Simulation summary

[r2SCAN meta-GGA] UBeSi (space group P63/mmc): heat of formation = -0.37 eV per atom
[rev-vdW-DF2] (Br2)(NH3)2 (space group R-3m): V/N = 12.5 Å³/atom